Computed values

binary-encounter-Bethe (BEB) theory on G0W0 levels//ωB97X-D3(BJ) predicts that gaseous TaCl3(NH2) (name: amidotrichlorotantalum) (remark: not checked against measurements) has a maximum total EI cross section of 18.1 Å² and an electron ionization (EI) cross-section peak energy of 69 eV. binary-encounter-Bethe (BEB) theory on Hartree-Fock orbitals with an ωB97M-V threshold predicts that gaseous tBuBr (name: tert-butyl bromide) (remark: this method missed its lab check) has a maximum total EI cross section of 14.7 Å². binary-encounter-Bethe (BEB) theory on G0W0 levels//ωB97X-D3(BJ) gives gaseous MoOBr (name: bromooxomolybdenum) (remark: not checked against measurements) a maximum total EI cross section of 10.9 Å² and an electron ionization (EI) cross-section peak energy of 70 eV. binary-encounter-Bethe (BEB) theory on G0W0 levels//ωB97X-D3(BJ) predicts that gaseous InCl2(NEtMe) (name: dichloro(ethylmethylamido)indium) (remark: this method missed its lab check) has a maximum total EI cross section of 22.0 Å². binary-encounter-Bethe (BEB) theory on G0W0 levels//ωB97X-D3(BJ) predicts that gaseous Zr(NCO)(NMe2)3 (name: tris(dimethylamido)(isocyanato)zirconium) (remark: not checked against measurements) has a maximum total EI cross section of 35.5 Å² and an electron ionization (EI) cross-section peak energy of 76 eV. binary-encounter-Bethe (BEB) theory on Hartree-Fock orbitals with an ωB97M-V threshold predicts that gaseous AlMe2(NMe3) (name: dimethyl(trimethylamine)aluminium) (remark: this method missed its lab check) has a maximum total EI cross section of 20.2 Å². binary-encounter-Bethe (BEB) theory on G0W0 levels//ωB97X-D3(BJ) gives gaseous SnO(OH)2 (name: dihydroxooxotin) (remark: this method missed its lab check) a maximum total EI cross section of 9.34 Å². binary-encounter-Bethe (BEB) theory on G0W0 levels//ωB97X-D3(BJ) gives gaseous SF5Cl (name: chloropentafluorosulfur) (remark: this method missed its lab check) a maximum total EI cross section of 11.1 Å². binary-encounter-Bethe (BEB) theory on Hartree-Fock orbitals with an ωB97M-V threshold gives gaseous GaCl3(OH2) (name: aquatrichlorogallium) (remark: this method missed its lab check) a maximum total EI cross section of 13.7 Å². binary-encounter-Bethe (BEB) theory on G0W0 levels//ωB97X-D3(BJ) predicts that gaseous SnHBr2 (name: dibromohydridotin) (remark: this method missed its lab check) has a maximum total EI cross section of 13.4 Å². binary-encounter-Bethe (BEB) theory on G0W0 levels//ωB97X-D3(BJ) gives gaseous SiH2(OMe2) (name: (dimethyl ether)dihydridosilicon) (remark: this method missed its lab check) a maximum total EI cross section of 12.8 Å². binary-encounter-Bethe (BEB) theory on G0W0 levels//ωB97X-D3(BJ) gives gaseous GaH2(OSiMe3) (name: dihydrido(trimethylsiloxo)gallium) (remark: this method missed its lab check) a maximum total EI cross section of 18.4 Å². binary-encounter-Bethe (BEB) theory on Hartree-Fock orbitals with an ωB97M-V threshold predicts that gaseous AlFI2 (name: fluorodiiodoaluminium) (remark: this method missed its lab check) has a maximum total EI cross section of 13.0 Å². binary-encounter-Bethe (BEB) theory on G0W0 levels//ωB97X-D3(BJ) gives gaseous Ge(SiH3)2 (name: bis(silyl)germanium) (remark: this method missed its lab check) a maximum total EI cross section of 14.3 Å². binary-encounter-Bethe (BEB) theory on Hartree-Fock orbitals with an ωB97M-V threshold predicts that gaseous PH2(SiH3) (name: (silyl)phosphine) (remark: this method missed its lab check) has a maximum total EI cross section of 8.84 Å². binary-encounter-Bethe (BEB) theory on G0W0 levels//ωB97X-D3(BJ) gives gaseous HfCp2F (name: bis(cyclopentadienyl)fluorohafnium) (remark: not checked against measurements) a maximum total EI cross section of 30.1 Å² and an electron ionization (EI) cross-section peak energy of 72 eV.